DFT results

Within r2SCAN+rVV10, monoclinic C9H8MgN2O6 in #9 is found to have an electron density of states mass of 15 m_e, an effective density of conduction states at 300 K of 1.4e+21 per cm³, a distance to the next conduction band of 0.00 eV, a hole mass of 6.6 m_e, a hole density of states mass of 6.9 m_e and an effective density of valence states at 300 K of 4.5e+20 per cm³.
monoclinic LiPb2B5O10 in #11 was studied in DFT-r2SCAN, where its electron density of states mass equals 0.73 m_e, its effective density of conduction states at 300 K equals 1.6e+19 per cm³, its distance to the next conduction band equals 0.39 eV, its hole mass equals 2.4 m_e, its hole density of states mass equals 2.6 m_e and its effective density of valence states at 300 K equals 1.1e+20 per cm³.
monoclinic potassium yttrium carbonate in #15 was studied in DFT-r2SCAN, where its electron density of states mass equals 1.4 m_e, its effective density of conduction states at 300 K equals 4.2e+19 per cm³, its distance to the next conduction band equals 0.25 eV, its hole mass equals 3.3 m_e, its hole density of states mass equals 4.3 m_e and its effective density of valence states at 300 K equals 2.2e+20 per cm³.
Within r2SCAN+rVV10, rhombohedral Ca2HgUS6 in #146 is found to have an electron density of states mass of 39 m_e, an effective density of conduction states at 300 K of 6.2e+21 per cm³, a distance to the next conduction band of 0.24 eV, a hole mass of 2.4 m_e, a hole density of states mass of 3.3 m_e and an effective density of valence states at 300 K of 1.5e+20 per cm³.
Within DFT-r2SCAN, orthorhombic MgCr2V2S8 in #44 is found to have an electron density of states mass of 4.7 m_e, an effective density of conduction states at 300 K of 2.6e+20 per cm³, a distance to the next conduction band of its spin of 0.00 eV, a distance to the conduction bottom of the other spin of 0.38 eV, a hole mass of 3.7 m_e and a hole density of states mass of 2.7 m_e.
Cd4MnTe5 in I-4 was studied in r2SCAN+rVV10, where its electron density of states mass equals 0.16 m_e, its effective density of conduction states at 300 K equals 1.6e+18 per cm³, its distance to the next conduction band of its spin equals 0.60 eV, its hole mass equals 0.86 m_e, its hole density of states mass equals 2.2 m_e and its effective density of valence states at 300 K equals 8.3e+19 per cm³.
Within DFT-r2SCAN, orthorhombic BaSrPdF6 in #41 is found to have an electron density of states mass of 27 m_e, an effective density of conduction states at 300 K of 3.5e+21 per cm³, a distance to the next conduction band of 0.00 eV, a hole mass of 25 m_e, a hole density of states mass of 27 m_e and an effective density of valence states at 300 K of 3.6e+21 per cm³.
Within r2SCAN+rVV10, tetragonal Cs4TeS in #123 is found to have an electron density of states mass of 0.37 m_e, an effective density of conduction states at 300 K of 5.7e+18 per cm³, a distance to the next conduction band of 0.48 eV, a hole mass of 2.8 m_e, a hole density of states mass of 5.5 m_e and an effective density of valence states at 300 K of 3.3e+20 per cm³.
Within r2SCAN+rVV10, orthorhombic C5H2S4 in #19 is found to have an electron density of states mass of 2.6 m_e, an effective density of conduction states at 300 K of 1.1e+20 per cm³, a distance to the next conduction band of 0.00 eV, a hole mass of 3.2 m_e, a hole density of states mass of 4.5 m_e and an effective density of valence states at 300 K of 2.4e+20 per cm³.
Within r2SCAN+rVV10, monoclinic Au2HfTe3 in #12 is found to have an electron density of states mass of 1.7 m_e, an effective density of conduction states at 300 K of 5.7e+19 per cm³, a distance to the next conduction band of 0.17 eV, a hole mass of 0.46 m_e, a hole density of states mass of 0.80 m_e and an effective density of valence states at 300 K of 1.8e+19 per cm³.
triclinic C22H28N2NiO10 in #2 was studied in r2SCAN+rVV10, where its electron density of states mass equals 4.2 m_e, its effective density of conduction states at 300 K equals 2.1e+20 per cm³, its distance to the next conduction band of its spin equals 0.21 eV, its distance to the conduction bottom of the other spin equals 0.01 eV, its hole mass equals 12 m_e and its hole density of states mass equals 7.0 m_e.
SrCaPCl in P3m1 was studied in r2SCAN+rVV10, where its electron density of states mass equals 1.7 m_e, its effective density of conduction states at 300 K equals 5.5e+19 per cm³, its distance to the next conduction band equals 1.21 eV, its hole mass equals 5.0 m_e, its hole density of states mass equals 11 m_e and its effective density of valence states at 300 K equals 8.9e+20 per cm³.
monoclinic RaIn2F8 in #12 was studied in DFT-r2SCAN, where its electron density of states mass equals 0.45 m_e, its effective density of conduction states at 300 K equals 7.6e+18 per cm³, its distance to the next conduction band equals 2.67 eV, its hole mass equals 8.5 m_e, its hole density of states mass equals 9.7 m_e and its effective density of valence states at 300 K equals 7.6e+20 per cm³.
rhombohedral Na2AgRhBr6 in #146 was studied in r2SCAN+rVV10, where its electron density of states mass equals 3.1 m_e, its effective density of conduction states at 300 K equals 1.4e+20 per cm³, its distance to the next conduction band equals 0.64 eV, its hole mass equals 4.6 m_e, its hole density of states mass equals 8.1 m_e and its effective density of valence states at 300 K equals 5.8e+20 per cm³.
monoclinic NaTl2PaBr8 in #10 was studied in r2SCAN+rVV10, where its electron density of states mass equals 27 m_e, its effective density of conduction states at 300 K equals 3.5e+21 per cm³, its distance to the next conduction band equals 0.20 eV, its hole mass equals 2.5 m_e, its hole density of states mass equals 3.0 m_e and its effective density of valence states at 300 K equals 1.3e+20 per cm³.
Within r2SCAN+rVV10, triclinic C8H7O9Tb in #2 is found to have an electron density of states mass of 4.5 m_e, an effective density of conduction states at 300 K of 2.4e+20 per cm³, a distance to the next conduction band of 0.06 eV, a hole mass of 3.2 m_e, a hole density of states mass of 5.8 m_e and an effective density of valence states at 300 K of 3.5e+20 per cm³.